DFT results

Compound  Space group  System  Functional  Result
Zr₃CAs  Cmcm  -  HSE06  density of states N(E) averaged over approximately EF ± 0.2 eV 0.331 states/eV per atom
CmAs  Fm-3m  (001) surface, 8.7 Å film  HISS  density of states N(E) averaged over approximately EF ± 0.2 eV 0.061 states/eV per atom; near-EF spin polarization 95.92 %; maximum spin magnetic moment on a single atom 6.839 μB
GdAgSi  P-62m  -  HSEsol  density of states N(E) averaged over approximately EF ± 0.2 eV 0.109 states/eV per atom; near-EF spin polarization 7.15 %; maximum spin magnetic moment on a single atom 7.082 μB
Mn₄NiAuN₂ (manganese nickel gold nitride)  P6̄m2  (112̄0)-oriented surface, 5.6 Å thick  HSE06  density of states N(E) averaged over approximately EF ± 0.2 eV 0.240 states/eV per atom; near-EF spin polarization -14.62 %; maximum spin magnetic moment on a single atom 3.649 μB
BaGaSbF  P4/nmm  -  HSE06  density of states N(E) averaged over approximately EF ± 0.2 eV 0.161 states/eV per atom
intermetallic CrPt₅  Cmmm  (010)-oriented surface, 11.7 Å thick  HISS  density of states N(E) averaged over approximately EF ± 0.2 eV 0.410 states/eV per atom; near-EF spin polarization 5.17 %; maximum spin magnetic moment on a single atom 3.430 μB
TaNb7  I4/mmm  -  WC  density of states N(E) averaged over approximately EF ± 0.2 eV 1.539 states/eV per atom
Hf₂TiNbN₄ (hafnium titanium niobium nitride)  R3m  (112̄0)-oriented surface, 7.8 Å thick  r²SCAN  density of states N(E) averaged over approximately EF ± 0.2 eV 0.449 states/eV per atom